Calculated properties

film of ScAl3(100) (Pm-3m) on ScPtSb(100) (F-43m) | r2SCAN+rVV10 | minimum distance across the interface d_min 2.48 angstrom | dipole-induced potential shift at the interface 0.25 eV
film of HoS(100) (Fm-3m) on HgCdO2(11-1) (C2/m) | r2SCAN+rVV10 (remark: this method failed a lab check: work of separation) | W_sep 3.52 J m⁻²
Co(0001) on a baddeleyite-structured ZrO2(001) substrate | r2SCAN+rVV10 (remark: this method failed a lab check: a work of adhesion's change between two substrates) | W_sep 1.58 J m⁻² | work of adhesion (lesser of the work of separation and twice the metal surface energy) 1.58 J m⁻² | contact angle θ 112 deg [experiment: Co on ZrO2: work of adhesion 0.95 J/m² (liquid metal)]
film of Co(10-10) (P6_3/mmc) on BiS2(10-1) (C2/m) | r2SCAN+rVV10 | minimum distance across the interface d_min 2.20 angstrom | dipole-induced potential shift at the interface -0.37 eV